DFT results

compound; symmetry; system; method; remark; A_iso(¹¹⁵In) [MHz]; ¹¹⁵In dipolar hyperfine coupling T (A∥ = A_iso + 2T) [MHz]
bixbyite diindium trioxide; Ia-3, no. 206; indium-site vacancy (V_In), charge +1, spin 1, on the In site with 6 O at a mean 2.19 Å, about C1 symmetry, nucleus: In with 5 O at 2.10 to 2.19 Å, 4.58 Å from the atom with the most spin, mean of 2 alike; r2SCAN on HSE06 geometries; "a lower, rearranged state exists; the state is in doubt; the isotropic part lacks core polarization"; -16.2; 0.25